HSE06 on r²SCAN geometries predicts that an H atom (no metal; nearest O at 2.62 and 2.70 Å; H at 0.746 Å) at an O vacancy holding two H (charge +1; as H2; the missing O was bonded to 3 Ga; nearest metals Ga at 1.7 Å, Ga at 2.6 Å, Ga at 2.8 Å, Ga at 2.9 Å and Ga at 3.4 Å) in Ga-Zn-O in the amorphous phase (Ga:Zn at. ratio 5:1) (remark: not checked against measurements; a learned potential made the glass; this form is never the stable one in HSE06) has a ¹H a_iso of 10.2 MHz, a principal ¹H hyperfine coupling constant of least magnitude of 8.3 MHz, a ¹H A-tensor principal value (middle by absolute value) of 8.9 MHz and a ¹H A-tensor principal value (largest by absolute value) of 13.4 MHz.

rev-vdW-DF2 predicts that the reaction CH3C* → CH3* + C* on Al/Rh-terminated RhAl(110) (remark: not checked against measurements) has a reaction energy with each species adsorbed separately of 1.19 eV.

rev-vdW-DF2 gives substitutional Ta on one Si site 4.4 Å below the Si-terminated C54-TiSi₂(111) surface (lattice parameters a < b < c) (remark: the clean surface is partly reconstructed) a vertical position of Ta above the clean surface's outermost atoms of -4.38 Å, a Ta offset from the lattice site of 0.15 Å, a shortest Ta–Si distance of 2.57 Å, a shortest Ta–Ti distance of 2.63 Å, a net charge on tantalum (Bader partitioning) of 0.31 e and a Δr_max (host atoms) of 0.17 Å.

r²SCAN+rVV10 gives Al₀.₆₇Sc₀.₃₃N (wurtzite), Si content 12.5% of cation sites, compensating cation vacancies 4.17% of cation sites (cell relaxed to zero stress, single Al₂₄Sc₁₆Si₆N₄₈ SQS, all units switched together via the layered hexagonal phase) a cell volume per cation at the saddle point of 21.54 Å^3, an axial ratio c/a of the saddle-point configuration of 1.256 and a computed band-gap energy (at the transition state) of 2.15 eV.

r²SCAN on r²SCAN+rVV10 geometries gives a Cl atom (bonded to W, and to Ir of the surface; one of 2 alike) of intact adsorbed WCl5 on 0.25 ML O(fcc)/Ir(111)-(2×2) (adsorbed at a surface density of 0.98 × 10¹⁴ per cm²) (remark: a bond of the surface opens) a Q_Bader of Cl (ground state) of -0.43 e, a Bader charge on Cl in the core-hole state, including the charge of the hole of 0.03 e and a gain in QTAIM electron population of the adsorbate due to the core hole (exaggerates the charge transfer) of 0.72.

transition-state theory with Eckart tunneling on ωB97M-V//ωB97X-D3(BJ) predicts that the bimolecular gas-phase exchange WF₆ + SiCl₄ → WClF₅ + SiCl₃F (remark: not checked against measurements) has a log10 rate constant (cm3 molecule-1 s-1, 100 °C, high-P limit) of -33.8, a log10 rate constant (cm3 molecule-1 s-1, 200 °C, high-P limit) of -29.7, a log10 rate constant (cm3 molecule-1 s-1, 300 °C, high-P limit) of -27.1 and a log10 rate constant (cm3 molecule-1 s-1, 400 °C, high-P limit) of -25.2.

rev-vdW-DF2//r²SCAN+rVV10 gives the reaction N-H* + Hf(NMe2)4 → N-Hf(NMe2)3* + HNMe2 (Hf(NMe2)4 = tetrakis(dimethylamido)hafnium) at a full inhibitor layer of trichloro(propyl)silane (bound by Si(nPr)Cl3 + H* → SiC3H7Cl2* + HCl; 2.6 per nm²) on a-Si₃N₄ slab terminated by NH₂ (4.3 nm⁻²) and NH (4.3 nm⁻²) (surface cell area 1.16 nm²) (remark: not checked against measurements; its edge-sharing tetrahedra may be unusually reactive; one patch of a glass that a learned potential made; the slab has a lower form) a reaction energy from the separated reactants to the adsorbed products of 1.34 eV.

transition-state theory on rev-vdW-DF2//r²SCAN+rVV10 predicts that bis(dimethylamino)dimethylsilane adsorbed on Ru (0001), bare (surface cell area 1.01 nm², p = 10 Pa) (remark: this method missed its lab check on desorption) has a log10 of the fractional coverage of physisorbed or chemisorbed intact molecules in equilibrium with the gas at 250 °C, not counting reactions of -1.1.

r²SCAN gives an O atom (bonded to 3 In and 1 Ga; 3.63 Å from the defect) at interstitial H (charge -1; as a hydroxyl; nearest metals Ga at 2.4 Å, In at 2.5 Å, Zn at 2.6 Å, In at 2.6 Å and Ga at 3.5 Å) in amorphous InGaZnO4 (cooled at 3 K/ps) (remark: not checked against measurements; a learned potential made the glass; metals trap two of the electrons, and in HSE06 such forms are almost never as stable as charge +1; includes a lasting rearrangement of the glass; without the cell's charged background, about 0.2 eV higher per unit of positive charge; with the core hole its sign may differ) an initial-state O 1s binding energy relative to the average for oxygen in the defect-free film of 0.17 eV and an initial-state O 1s core-level shift (CLS) from the same atom's binding energy in the pristine structure of -0.12 eV.

ωB97X-D3(BJ) predicts that the product complex of the gas-phase reaction Hf(CH3)2Cp2 + Si(NH2)4 → Hf(NHSi(NH2)3)(CH3)2Cp + CpH (singlet; second reactant: a molecular model of an amino group; surface modeled: silicon nitride) has a distance between the H and C atoms that become bonded in the reaction of 1.10 Å and a MBO of the H–C bond that forms in the reaction of 0.90.

PBEsol on rescaled r²SCAN geometries predicts that Ni₂Al₃ (No. 164) has a formation energy from the elements of -0.62 eV atom⁻¹. Measurements on it find a formation enthalpy of -282.6 kJ/mol (δ).

rev-vdW-DF2 predicts that RhCl(CO)₂(a) → RhCl(CO)(a) + CO(a) on boron-precovered rhodium (111) at 23.8 B nm⁻² (supercell area of 1.01 nm²) (remark: this method missed its lab check on clean surfaces' barriers; the surface itself rearranges; an adsorbed state may be short-lived; it may split as it lands; the layer has a lower arrangement that the search missed; the barrier may be too high, as the path starts above the reactants' lowest state; the layer rearranges into a lower form than its reference) has a transition-state energy relative to the adsorbed reactant of 0.81 eV.

PBE0-D3(BJ)//ωB97X-D3(BJ) predicts that the reactant complex of the gas-phase reaction Si(CH3)2(N(CH3)2)2 + B(OH)(OSiH3)2 → Si(CH3)2(N(CH3)2)(OB(OSiH3)2) + HN(CH3)2 (singlet; second reactant: a molecular model of boron's hydroxyl; surface modeled: silica) (remark: not checked against measurements) has an enthalpy at 298 K with respect to the infinitely separated reactants of -42.0 kJ/mol.

B2GP-PLYP-D3(BJ)//ωB97X-D3(BJ) predicts that the gas-phase dissociation RhCp(cod) → Rh(cod) + Cp (cod: 1,5-cyclooctadiene) (remark: not checked against measurements) has a BDE(0 K) of 4.31 eV.

r²SCAN+rVV10 predicts that the reaction N-H* + AlMe3 → N-AlMe2* + CH4 (first ligand exchange) on α-cristobalite SiO2(101) with 4.9 NH2 per nm² (1.63 nm² cell) (remark: the surface is metastable, as it has a lower form) has an E_HOMO − E_vac of the slab after the reaction step with any gaseous product removed of -6.05 eV, a slab LUMO energy relative to vacuum after the reaction step (any gaseous product removed) of -0.74 eV and a Δμ_⊥ per cell after the step vs. the surface before it (positive outward, any gas product removed) of -0.18 e Å.

B2GP-PLYP-D3(BJ)//ωB97X-D3(BJ) predicts that the gas-phase dissociative ionization e⁻ + YCl2(OiPr) → YCl(OiPr)⁺ + Cl + 2 e⁻ (remark: not checked against measurements) has a thermodynamic threshold energy at 0 K of 11.14 eV.

ωB97M(2)//PBE0-D3(BJ) predicts that the gas-phase reaction ZrMe4 → ZrMe3 + Me (remark: not checked against measurements) has a bond dissociation enthalpy (BDE) at 298 K of 313.2 kJ/mol.

r²SCAN ΔSCF on HSE06 geometries gives a Si atom (bonded to 3 O at 1.63 to 1.64 Å and 1 Si at 2.30 Å; 1.4 Å from the defect's centre; 3.8 Å into the amorphous SiO2 from the interface) at an O vacancy (charge 0; 3.5 Å into the amorphous SiO2 from the interface) in a stack of layer of (001)-oriented m-HfO₂ with an amorphous SiO₂ underlayer (remark: atoms' shifts narrowly missed their lab check; one small model of the interface; the frozen core made Si's shifts 12% too large in test molecules) a Si 2p core-level shift with respect to the mean binding energy in the interior of a-SiO₂ without the defect of -1.15 eV.

HSE gives interstitial-type O defect near the boundary of non-crystalline SiO₂ on non-crystalline InGaZnO₄ (6.2 Å into the amorphous InGaZnO4 from interface 2, bonded to 1 In + 1 O + 1 Zn at charge +2, bonded to 2 Ga + 1 In + 1 Zn at charge -2, Fermi level at the VBM of amorphous InGaZnO4, against O2 molecules) (remark: one site in one model; the defect moves or rebonds away from this site; not checked against measurements) a defect formation energy in charge state 0 of 1.29 eV.

transition-state theory on rev-vdW-DF2//r²SCAN+rVV10 (no better than guessing on published processes) predicts that the initial uptake of MoO2Cl2 after the inhibitor butanethiol (100 Pa; a layer with a one-molecule gap in each cell wherever it stays) on Si(110), with one H on each top Si atom versus amorphous HfO2 with 6.7 OH per nm² (precursor at 10 Pa) (remark: this method missed its lab check on sticking probabilities; first steps on ideal surfaces, not a film's selectivity; one patch of a glass that a learned potential made; the limits are for a further step that takes 1 s or no time; this approach missed its lab check on selectivity; uptake on H-terminated Si(110) is rough) has a lower limit of log10 of the uptake rate on H-terminated Si(110) over that on HfO2 (250 °C) of -11.4 and a upper limit of log10 of the uptake rate on H-terminated Si(110) over that on HfO2 (250 °C) of -8.8.

harmonic transition-state theory on RPBE//rev-vdW-DF2 predicts that the reaction of adsorbed cyclo[C(CHCH₃)CHCHCHCHCH] with adsorbed O to adsorbed cyclo[C(CHCH₂)CHCHCHCHCH] and OH on Mo(111) has a log10 k_fwd (s⁻¹ per site, unit coverages) at 200 °C of 7.9, a log10 k_fwd (s⁻¹ per site, unit coverages) at 300 °C of 8.8, a log10 k_fwd (s⁻¹ per site, unit coverages) at 400 °C of 9.5 and a base-10 logarithm of the per-site reverse rate constant in s⁻¹ at 300 °C and unit coverages of 9.6.

DFT-LDA gives SrZrO₃ (perovskite) (coherent (001) layer, biaxial misfit strain u_m = +3%, single Pnma domain, pseudo-cubic axes ordered a ≤ b, strain-clamped response at 0 K) (remark: not checked against measurements) a mean static dielectric constant ε_0 of 52.1, an out-of-plane ε(0) of 29.7, a static ε_r (E ∥ a) of 63.2, a b-axis static k value of 63.2 and a total (ionic + electronic) dielectric constant in the c direction of 29.7.

r²SCAN+rVV10 gives the reaction Al(CH3COO)2* + CH3COOH(g) → Al(CH3COO)3* + H* (on O) at a top Al atom (originally bonded to 3 O) on bare amorphous Al2O3 (1.11 nm² cell) (remark: not checked against measurements; one patch of a glass that a learned potential made) a ΔE_rxn for the ligand-uptake step of -1.60 eV.

r²SCAN-D4//PBE0-D3(BJ) predicts that the gas-phase reaction AlH2I → AlI + H2 (remark: not checked against measurements) has a Δ_rH(298 K) of 79.2 kJ/mol.

r²SCAN + T-matrix and Boltzmann transport gives B_Mg in MgO (charge state -1, off-center B, free-carrier scattering neglected, defect concentration 1×10²⁰ cm⁻³) (remark: this method missed its lab check on dopants that give free carriers) a lattice thermal conductivity κ_L at 300 K in the mass-only approximation for defect scattering of 51.4 W/m-K.

ωB97M-V//ωB97X-D3(BJ) predicts that the gas-phase reaction MoOF4 + cyclo[NHSiH2NHSiH2] → MoO(NHSiH2NHSiH2F)F3 (second reactant: a molecular model of a silazane ring of two Si; surface modeled: silicon nitride) (remark: not checked against measurements; a structure keeps a stray imaginary mode) has an enthalpic barrier at 298 K from infinitely separated reactants along the singlet reaction path of -42.0 kJ/mol.

r²SCAN+rVV10 gives isolated Ir atom on defective free-standing ML 1T-SnS₂ (one V_S, upper S sublayer) (at the highest point of the minimum-energy path through the sheet) a distortion energy of the sheet of 3.61 eV.

PBE0-D3(BJ)//ωB97X-D3(BJ) gives the formation of Al(N(CH₃)₂)(CH₃)₂ and SiH₃Cl from Al(CH₃)₂Cl and SiH₃N(CH₃)₂ by gas-phase ligand exchange (remark: not checked against measurements) a Δ_rH(298 K) of 34.1 kJ/mol.

r²SCAN + Boltzmann transport with a constant relaxation time gives BiReO4 (Cmcm) (r2SCAN structure, axes a < c < b) (remark: this method missed its lab check on Hall coefficients for a constant mean free path; the mean Hall coefficient's sign depends on the scattering that is assumed; so anisotropic that a polycrystal's value can lie far from the mean; numerically unsure, as it hardly conducts in one direction) an ordinary low-field Hall coefficient R_H for B ∥ a at 295 K (negative for electrons) of 1.48 ×10⁻¹⁰ m³/C, a weak-field ordinary Hall coefficient at 295 K with the magnetic field along the b axis of 0.290 ×10⁻¹⁰ m³/C, a low-field ordinary Hall coefficient R_H at 295 K for B ∥ c of -0.678 ×10⁻¹⁰ m³/C and an ordinary Hall effect (OHE) coefficient averaged over orientations at 295 K (weak field, negative for electrons) of 0.364 ×10⁻¹⁰ m³/C.

r²SCAN-D4//PBE0-D3(BJ) predicts that the gas-phase reaction YCl3(OMe2) → YCl3 + Me2O (remark: not checked against measurements) has a bond dissociation enthalpy (BDE) at 298 K of 132.6 kJ/mol.

r²SCAN+rVV10 gives a freestanding HfO₂ thin film with (111) orientation and 5 cation layers derived from the R3 bulk structure (indexed on a 5.1 × 5.1 × 5.1 Å cell, in-plane lattice relaxed, with areas as cut, bare, faces named by its polarization as cut) (remark: not checked against measurements; the film left that phase as it relaxed, and what it became depends on the search) an avg. cation Bader charge, cation layer no. 1 from positive polar face of 2.63 e, an avg. cation Bader charge, cation layer no. 2 from positive polar face of 2.66 e, an avg. cation Bader charge, cation layer no. 3 from positive polar face of 2.66 e, an avg. cation Bader charge, cation layer no. 4 from positive polar face of 2.66 e and an avg. cation Bader charge, cation layer no. 5 from positive polar face of 2.64 e.

rev-vdW-DF2//r²SCAN+rVV10 gives the removal of one surface atom as AlF2(g) on aluminum (110) surface, bare before adsorption, with 4.4 × 10¹⁴ F atoms/cm² adsorbed (0.90 nm² supercell) (remark: not checked against measurements; a rebuilt layer, which a real surface needn't reach; an upper bound) an energy required for removal at the least strongly held site found, any ligands being taken from the surface of 3.36 eV.